First-principles data

Q: What does PBEsol ΔSCF on HSE06 geometries give for an O atom (bonded to 2 Al at 1.87 to 1.92 Å and 2 Hf at 2.17 to 2.21 Å; 0.4 Å into the orthorhombic HfO2 from the interface) in a stack of amorphous Al2O3 with an orthorhombic HfO2(100) overlayer (remark: atoms' shifts narrowly missed their lab check; one small model of the interface)?
A: The core-level O 1s binding-energy shift (relative to the mean line inside the orthorhombic HfO2) is 0.58 eV, the initial-state part of the O 1s shift (relative to the mean line inside the orthorhombic HfO2) is 0.10 eV and the final-state (screening) part of the O 1s shift (relative to the mean line inside the orthorhombic HfO2) is 0.48 eV.